Calculated properties

When YFe2B2 in I4/mmm is calculated with r2SCAN, the magnetization is 0.57 T and the spin polarization P at the Fermi energy is -8 %.
We ran r²SCAN+rVV10 on Si(SO4)2 in C2/m and found that its hole effective mass at 6° from the normal to the ab plane is 1.8 m_0, its hole effective mass at 6° from the a axis is 6.2 m_0 and its hole eff. mass (b direction) is 13 m_0.
We ran r²SCAN+rVV10 on NaTlNpCl6 in P-31c and found that its me* is 29.00 m_0.
We ran r2SCAN on Rb2NaNpF6 in P-1 and found that its absolute value of the spin moment μS at the Np site (SOC included) is 3.29 μB and its spin contribution to the total magnetic moment with SOC is 3.88 μB per formula unit.
We ran r²SCAN+rVV10 shifted to the HSE06 gap on C8H10N4OS2 in P21 and found that its RI at 589 nm (vibration direction 3° from a) is 1.70, its refractive index along the b axis at 589 nm is 1.98 and its refractive index at 589 nm nearly normal to the ab plane is 2.06.
We ran r2SCAN on BaCaSn4 in F-43m and found that its volume is 30.6 Å3/atom.
We ran r2SCAN on Ag2BeSnS4 in I-42m and found that its basal-plane hole effective mass is 1.0 m_0 and its hole effective mass along [001] is 0.86 m_0.
We ran r²SCAN+rVV10 on RbK2BiSe3 in P213 and found that its ratio of bulk modulus to shear modulus is 1.76, its compressional wave velocity is 2.63 km s⁻¹, its transverse sound velocity is 1.49 km s⁻¹, its average sound velocity is 1.66 km s⁻¹, its Debye characteristic temperature is 153 K and its minimum lattice contribution to the thermal conductivity is 0.30 W/(m K).